Computed values

| Formula | System | Functional | Remark | Result |
|---|---|---|---|---|
| aqueous reaction SiF2NH(SiH2NH)2 (ring cluster model of silicon nitride) + H3O⁺ with acid hydrolysis of the Si–N bond at SiF2-NH | associative pathway, 3 additional explicit waters, etchant concentration 1 mol/L | LC-ωPBE-D3(BJ)/SMD//B3LYP-D4 | this method missed its lab check | Gibbs free energy of the reactant complex relative to the separated reactants at 25 °C 39.2 kJ/mol; free energy of the Si–O bond-forming transition state TS1 relative to the isolated reactants at 25 °C 60.3 kJ/mol; Gibbs free energy of the first intermediate (adduct) relative to the separated reactants at 25 °C 44.5 kJ/mol; second-intermediate free energy referenced to the free reactants (adduct, 25 °C) 47.3 kJ/mol; relative free energy of TS3 (2 H transfers, 25 °C, isolated reactants = 0) 53.5 kJ/mol; ΔG(INT3, adduct) vs. separated reactants at 25 °C 16.2 kJ/mol |
| breaking of the Ge-Si bond in a cluster model of SiGe, GeH2(OH)-SiH3, on reaction with OH⁻ in the aqueous phase | associative pathway, 3 additional explicit waters, etchant concentration 1 mol/L | r2SCAN-D4/SMD//B3LYP-D4 | this method missed its lab check | Gibbs free energy of the reactant complex relative to the separated reactants at 25 °C 7.6 kJ/mol; activation free energy ΔG‡ from the isolated reactants to TS1 at 25 °C (H transfer with formation of the Ge-O bond) 32.8 kJ/mol; Gibbs free energy of the first intermediate (adduct) relative to the separated reactants at 25 °C 29.5 kJ/mol; ΔG_TS2 relative to the free reactants (Ge-Si breaking, T = 25 °C) 90.8 kJ/mol; second-intermediate free energy referenced to the free reactants (bond broken, entering group bonded to the centre, 25 °C) 70.8 kJ/mol; Gibbs free energy change at 25 °C from the isolated reactants to the third transition state (transfer of hydrogen) 71.2 kJ/mol |